Calculated properties

PW91 predicts that WNb3 (space group P4/mmm) has a second-order elastic constant C13 of 152.6 GPa, a second-order elastic constant C33 of 289.2 GPa, a second-order elastic constant C44 of 28.26 GPa, a Hill-averaged Poisson ratio of 0.409, a longitudinal sound velocity v_l (polycrystalline) of 4.828 km/s and a transverse elastic wave velocity in the polycrystal of 1.891 km/s.
GGA-PBEsol predicts that Nb2WCN2 (space group P3m1) (remark: doubtful) has an ab-plane electron-phonon resistivity at 300 K of 29.09 micro-ohm cm, a phonon-limited electrical resistivity ρ_c at 300 K of 89.48 micro-ohm cm, an EPC constant λ of 0.157 and a mean free path of electrons at 300 K of 11.73 nm.
LDA gives TlYSe2 (space group I4/mcm) a hole effective mass (harmonic mean over directions) of 0.502 mₑ.
In experiments on KI (Fm-3m), the bulk modulus is 12.2 GPa (NaCl structure, 298 K, from single-crystal elastic constants). GGA-PBEsol predicts that rock salt potassium iodide has a K_0 of 12 GPa.
GGA-PBEsol predicts that InAuPdSb (space group P3m1) has a K_0 of 108 GPa.
In the lab, CoSi2 (Fm-3m) at ambient pressure shows a resistivity of 15 μΩ cm (single crystal, 298 K, high residual resistivity from defects). GGA-PBEsol predicts that fluorite-type cobalt disilicide (at 15 GPa) has a resistivity ρ at 300 K of 7.4 micro-ohm cm.
GGA-PBEsol gives ZrWTi2C4 (space group I-4m2) a resistivity ρ at 300 K of 40.1 micro-ohm cm.
MACE-MPA-0 (machine-learned potential) predicts that CoCuAl3 (space group P3m1) has a K_0 of 135 GPa.
LDA gives AuCu (space group P4/mmm) (on the lattice of NiCu) a calculated band-gap energy of 0.00 eV.
GGA-PBEsol gives TaMo (space group Cmmm) an average DOS within approximately ±0.2 eV of the Fermi level of 0.666 states/eV per atom, an average Fermi velocity of 6.939 10⁵ m/s, a directionally averaged bare plasma frequency of 8.033 eV and a ⟨ρλ⟩ (orientational average) of 6.410 10⁻¹⁶ Ω m².
PET-OMAD-S (machine-learned potential) predicts that MgCaO2 (space group R-3m) has a K_0 of 129 GPa.
GGA-PBEsol gives lanthanum oxychloride (LaOCl) (space group P4/nmm) an electron effective mass of 0.70 mₑ.